Calculated properties

formula & theory & remark & solute segregation energy from the preferred site in bulk silver (negative for binding) [eV] \\
\hline
sulfur grain-boundary diffusion along the CSL Σ5 (310)[001] symmetric tilt boundary in face-centred cubic silver & r²SCAN & this method missed its lab check & -0.56 \\